Crystal & Space group & Method & Remark & Formation energy [eV/atom] & experiment \\
\hline
niobium digermanide & I4/mmm & PET-OMat-S (machine-learned potential) & - & -0.27 & NbGe2 (hexagonal, P6222): formation enthalpy = -87.1 kJ/mol, or -0.301 eV/atom (298 K, derived from disproportionation temperature and thermodynamic data) \\
MnPt & Pmma & DFT-r2SCAN & not the ground state; doubtful & -0.66 & - \\
SnPb$_5$C$_2$ & I-4 & DFT-r2SCAN & - & 0.88 & - \\
BaLa$_2$Fe & R3m & BEEF-vdW & - & 0.16 & - \\